| formula | space group | case | method | remark | result |
|---|---|---|---|---|---|
| La4As2TeS | Imma | (110) surface plane, t_film = 6.1 Å | DFT (PBEsol) | - | DOS within ~0.2 eV of EF 0.550 states/eV per atom |
| Zr2TiAl | Fm-3m | (110) surface plane, t_film = 9.5 Å | DFT (PBEsol) | - | net magnetic moment μ 0.08 μB/atom |
| Mn3Ga | P63/mmc | (10-10) surface, 8.8 Å film | PBEsol+DMFT | not the ground state | maximum dynamically screened moment of a d shell in the paramagnetic state 2.628 Bohr magnetons; largest instantaneous d-shell moment m_inst 3.086 Bohr magnetons |
| CdHgZnS3 | Pmm2 | Ga_Zn (site 2 of 2), site fraction 1/4 | r²SCAN+D3(BJ)-ATM | - | substitution energy 1.03 eV |
| KGaPo2 | I4/mcm | - | PET-MAD-S 1.6 (machine-learned potential) | - | cell volume per atom 34.4 Å³ per atom |
| Ca3N2 | P-3m1 | (11-20) surface plane, t_film = 7.7 Å | HSEsol | doubtful: it includes the strain energy of another functional's geometry | surface energy γ 1.09 J/m^2 |
| Mg2Rh3In | Cmmm | (010) surface plane, t_film = 13.2 Å | r²SCAN+D3(BJ) | - | surface energy γ 2.20 J/m^2 |
| Ti2NiAu | P4mm | - | BEEF-vdW | - | DOS within ~0.2 eV of EF 0.721 states/eV per atom; Fermi velocity averaged over the Fermi surface 2.869 10⁵ m/s |